DFT results

Crystal & Space group & Method & Polycrystalline shear modulus in the Voigt-Reuss-Hill approximation [GPa] & Young's modulus (Voigt–Reuss–Hill average) [GPa] & Elastic stiffness coefficient c11 [GPa] & Elastic stiffness coefficient c12 [GPa] & Elastic stiffness coefficient c44 [GPa] & ν_VRH \\
\hline
PbHg3Te4 & P-43m & WC & 3.66 & 10.64 & 43.33 & 33.70 & 3.05 & 0.452 \\